Computed values

Within transition-state theory on r²SCAN+rVV10, a single W adatom on the Cu(111) surface whose outermost layer is one-quarter Sn (remark: not checked against measurements; the adatom is metastable, as it's lower once it enters or rearranges the surface; functionals disagree on its spin; the added element's arrangement is assumed; the prefactor is assumed, and may be tenfold off) is found to have an exchange rate per path with a surface atom at 25 °C of 9.8e-05 s⁻¹, an exchange rate per path with a surface atom at 100 °C of 0.19 s⁻¹, an exchange rate per path with a surface atom at 250 °C of 1100 s⁻¹ and an exchange rate per path with a surface atom at 400 °C of 130000 s⁻¹.

Within transition-state theory on RPBE, a single Co adatom on a single pseudomorphic layer of Ru on Ta(110) (remark: not checked against measurements; it's partly embedded in the top layer; functionals disagree on its spin; the clean slab's structure differs between functionals; the added element's arrangement is assumed; the prefactor is assumed, and may be tenfold off) is found to have an exchange rate per path with a surface atom at 25 °C of 3100 s⁻¹, an exchange rate per path with a surface atom at 100 °C of 290000 s⁻¹, an exchange rate per path with a surface atom at 250 °C of 5.5e+07 s⁻¹ and an exchange rate per path with a surface atom at 400 °C of 1.1e+09 s⁻¹.